Cu4Ag3 in I4/mmm, (001) surface
functional: the study of adsorption in HSE06 (starting from r2SCAN's structures)
remark: on one of two sides that nearly tie
adsorption energy of COOH less that of HCOO by HSE06: 0.905 eV
adsorption energy of HCOO by HSE06: -0.66 eV